r²SCAN molecular dynamics predicts that the recoil ejection of O from the surface of bare RuO2(110) (kick along the outward normal to the O atom, which has 2 O-Ru bonds to the surface and is outermost, 1.18 nm² cell at 0 K) (remark: not checked against measurements; r2SCAN probably overstates the slab's magnetism; from the kinematics of one elastic head-on hit from behind, so not a sputtering threshold) has a minimum He projectile energy E_min for the threshold recoil of 9.16 eV, a minimum Ne projectile energy E_min for the threshold recoil of 5.94 eV, a minimum Ar projectile energy E_min for the threshold recoil of 7.18 eV, a minimum Kr projectile energy E_min for the threshold recoil of 10.9 eV, a minimum Xe projectile energy E_min for the threshold recoil of 15.1 eV and a minimum electron kinetic energy needed to reach the recoil threshold of 41.1 keV.
r²SCAN molecular dynamics gives the recoil ejection of Br from the surface of clean Ge(100)-p(2×2) buckled-dimer surface after addition of 6.3 Br atoms per nm² (kick along the outward normal to the Br atom, which has 1 Br-Ge bond to the surface and is outermost, 1.28 nm² cell at 0 K) (remark: this method missed its lab check on differences between elements' cohesive energies; from the kinematics of one elastic head-on hit from behind, so not a sputtering threshold) a minimum He projectile energy E_min for the threshold recoil of 20.6 eV, a minimum Ne projectile energy E_min for the threshold recoil of 5.83 eV, a minimum Ar projectile energy E_min for the threshold recoil of 4.22 eV, a minimum Kr projectile energy E_min for the threshold recoil of 3.75 eV, a minimum Xe projectile energy E_min for the threshold recoil of 3.99 eV and a minimum electron kinetic energy needed to reach the recoil threshold of 122 keV.
r²SCAN molecular dynamics predicts that the recoil ejection of O from the surface of bare α-MoO3(010) (kick along the outward normal to the O atom, which has 2 O-Mo bonds to the surface and lies 1.95 Å below the highest atom, 1.29 nm² cell at 0 K) (remark: not checked against measurements; from the kinematics of one elastic head-on hit from behind, so not a sputtering threshold) has a minimum He projectile energy E_min for the threshold recoil of 15.7 eV, a minimum Ne projectile energy E_min for the threshold recoil of 10.2 eV, a minimum Ar projectile energy E_min for the threshold recoil of 12.3 eV, a minimum Kr projectile energy E_min for the threshold recoil of 18.7 eV, a minimum Xe projectile energy E_min for the threshold recoil of 26.0 eV and a minimum electron kinetic energy needed to reach the recoil threshold of 68.8 keV.
r²SCAN molecular dynamics gives the recoil ejection of O from the surface of Si0.5Ge0.5(100) (2×1), H-capped on every dimer atom, with 6.5 nm⁻² of extra O added (kick along the outward normal to the O atom, which has 2 O-Si bonds to the surface and lies 1.21 Å below the highest atom, 1.22 nm² cell at 0 K) (remark: not checked against measurements; from the kinematics of one elastic head-on hit from behind, so not a sputtering threshold) a minimum He projectile energy E_min for the threshold recoil of 18.3 eV, a minimum Ne projectile energy E_min for the threshold recoil of 11.9 eV, a minimum Ar projectile energy E_min for the threshold recoil of 14.3 eV, a minimum Kr projectile energy E_min for the threshold recoil of 21.7 eV, a minimum Xe projectile energy E_min for the threshold recoil of 30.2 eV and a minimum electron kinetic energy needed to reach the recoil threshold of 79.2 keV.
r²SCAN molecular dynamics gives the recoil ejection of F from the surface of pristine Al(111) after an uptake of 10.9 F atoms nm⁻² (kick along the outward normal to the F atom, which has 1 F-Al bond to the surface and is outermost, 0.83 nm² cell at 0 K) (remark: this method missed its lab check on differences between elements' cohesive energies; from the kinematics of one elastic head-on hit from behind, so not a sputtering threshold) a minimum He projectile energy E_min for the threshold recoil of 14.9 eV, a minimum Ne projectile energy E_min for the threshold recoil of 8.56 eV, a minimum Ar projectile energy E_min for the threshold recoil of 9.79 eV, a minimum Kr projectile energy E_min for the threshold recoil of 14.2 eV, a minimum Xe projectile energy E_min for the threshold recoil of 19.4 eV and a minimum electron kinetic energy needed to reach the recoil threshold of 69.3 keV.
r²SCAN molecular dynamics predicts that the recoil ejection of H from the surface of pristine Mo(110) after an uptake of 7.2 H atoms nm⁻² (kick along the outward normal to the H atom, which has 3 H-Mo bonds to the surface and is outermost, 0.84 nm² cell at 0 K) (remark: this method missed its lab check on differences between elements' cohesive energies; from the kinematics of one elastic head-on hit from behind, so not a sputtering threshold) has a minimum He projectile energy E_min for the threshold recoil of 5.03 eV, a minimum Ne projectile energy E_min for the threshold recoil of 17.8 eV, a minimum Ar projectile energy E_min for the threshold recoil of 33.7 eV, a minimum Kr projectile energy E_min for the threshold recoil of 68.8 eV, a minimum Xe projectile energy E_min for the threshold recoil of 107 eV and a minimum electron kinetic energy needed to reach the recoil threshold of 1.48 keV.
r²SCAN molecular dynamics gives the recoil ejection of N from the surface of pristine Cu(111) after an uptake of 1.5 N atoms nm⁻² (kick along the outward normal to the N atom, which has 3 N-Cu bonds to the surface and is outermost, 0.66 nm² cell at 0 K) (remark: this method missed its lab check on differences between elements' cohesive energies; from the kinematics of one elastic head-on hit from behind, so not a sputtering threshold) a minimum He projectile energy E_min for the threshold recoil of 5.33 eV, a minimum Ne projectile energy E_min for the threshold recoil of 3.81 eV, a minimum Ar projectile energy E_min for the threshold recoil of 4.80 eV, a minimum Kr projectile energy E_min for the threshold recoil of 7.51 eV, a minimum Xe projectile energy E_min for the threshold recoil of 10.6 eV and a minimum electron kinetic energy needed to reach the recoil threshold of 23.0 keV.
r²SCAN molecular dynamics gives the recoil ejection of O from the surface of pristine W(110) after an uptake of 21.2 O atoms nm⁻² (kick along the outward normal to the O atom, which has 1 O-W bond to the surface and is outermost, 0.85 nm² cell at 0 K) (remark: this method missed its lab check on differences between elements' cohesive energies; from the kinematics of one elastic head-on hit from behind, so not a sputtering threshold) a minimum He projectile energy E_min for the threshold recoil of 14.0 eV, a minimum Ne projectile energy E_min for the threshold recoil of 9.06 eV, a minimum Ar projectile energy E_min for the threshold recoil of 10.9 eV, a minimum Kr projectile energy E_min for the threshold recoil of 16.6 eV, a minimum Xe projectile energy E_min for the threshold recoil of 23.1 eV and a minimum electron kinetic energy needed to reach the recoil threshold of 61.5 keV.